With MACE-MPA-0 (machine-learned potential), we obtain for YInN2 (C2/m) (-1% uniaxial strain along [100]) a total energy per atom referenced to zero strain of 1.146 meV per atom and a uniaxial normal stress (compression negative) of -2.630 GPa.